Computed values

| compound | symmetry | case | theory | remark | result |
|---|---|---|---|---|---|
| the second transition state in the aqueous cleavage of the Si-N bond of Si(NH2)3-N(SiH3)2 (a cluster model of silicon nitride) by F⁻ with NH4⁺ | - | 3 further explicit waters, etchant at 1 mol/L, its parts already together, associative path; at this point: H transfer | ωB97M-V/SMD//B3LYP-D4 | - | Si-N Wiberg bond order (bond to the leaving group) 0.65; q_IAO(central Si) 1.72 e; IAO charge q(N) of the leaving atom -1.33 e |
| Co | P63/mmc | cleavage through a sheet of Ni on Co sites in the (0001) plane, 4.78 Ni per nm² or 1 per 4 primitive cells of the plane, neutral cell, cut between atomic planes 1.98 Å apart, with Ni in the crystal before cleaving | DFT (PBEsol) | - | Ni Bader charge -0.14 e; shortest Ni-Co interatomic distance 2.442 angstrom; Ni site moment, m(Ni) 0.75 Bohr magnetons; out-of-plane expansion at the sheet 0.01 angstrom |
| AlN(0001) surface with three F atoms per four surface Al atoms | - | surface F atom (bonded to Al; level with the adsorbate-free surface's top heavy atom; one of 3 alike) beside intact adsorbed HfCl4, coverage 1.00 per nm² | HSE06 ΔSCF on r2SCAN+rVV10 geometries | its lab check passed, but had no case like this; the slab has an unscreened polarization field; the slab's own field lowers the top's lines by roughly 0.55 eV against the substrate's; a bond of the surface opens | F 1s XPS peak position on a binding-energy scale zeroed at the adsorbate-free surface's vacuum level and calibrated with one measured line 690.11 eV |
| hydroxylated m-HfO₂(-111) slab with 2.3 singly coordinated and 2.3 bridge-bonded OH groups per nm² of surface | - | C atom (in C13H17HfO; bonded to 3 C and Hf; one of 2 alike) of the adsorbed product of the step O-H* + Hf(MeCp)2Me(OMe) → O-Hf(MeCp)2(OMe)* + CH4, coverage 0.76 per nm² | HSE06 ΔSCF on r2SCAN+rVV10 geometries | its lab check passed, but had no case like this; the product may have lower forms | C 1s XPS peak position on a binding-energy scale zeroed at the adsorbate-free surface's vacuum level and calibrated with one measured line 290.03 eV |
| dissociation of adsorbed CO into adsorbed C and O atoms on Rh(111) with 9.9 preadsorbed CO per nm² | - | 1.01 nm² cell | optB88-vdW//rev-vdW-DF2 | the same calculation in rev-vdW-DF2 missed its lab check on clean surfaces' barriers | barrier height from the adsorbed reactant to the transition state 3.55 eV; reverse barrier referenced to the products adsorbed separately 1.85 eV; TS energy vs. gas-phase reactant 2.06 eV; coverage-induced shift of the transition-state energy from its clean-surface value, both relative to the gas phase 1.22 eV |
| reactant complex of the gas-phase oxidative addition Ru(cymene) + SiH2Cl2 → Ru(SiH2Cl)(cymene)Cl | - | triplet; cymene: p-cymene | ωB97X-V | - | d(Si–Cl) for the bond broken by the reaction 2.05 angstrom; Mayer bond order of the Si–Cl bond broken in the reaction 1.15; ruthenium–silicon distance for the bond that the reaction forms 5.22 angstrom; Mayer bond order of the Ru–Si bond formed in the reaction 0.00; ruthenium–chlorine distance for the bond that the reaction forms 5.78 angstrom; Mayer bond order of the Ru–Cl bond formed in the reaction 0.00 |
| reaction AlH(dmap)* → AlH* + dmap* on Cu(111) | - | dmap: 1-dimethylamino-2-propoxide | RPBE//rev-vdW-DF2 | the saddle has no imaginary mode on a rigid slab; DFT didn't follow the whole path | barrier height from the adsorbed reactant to the transition state 2.33 eV |
| product complex for the gas-phase ligand-exchange reaction GaF₃ + Al(CH₃)₂Cl → GaClF₂ + Al(CH₃)₂F | - | singlet | ωB97X-D3(BJ) | - | relative entropy at 298 K and 1 bar (vs. separated reactants) -173.2 J/(mol K); length of the additional F-Al bond between the two reactants 1.86 angstrom; MBO(F–Al) for the additional bond between reactants 1 and 2 0.55; q_Hirshfeld (first reactant fragment) -0.03 e |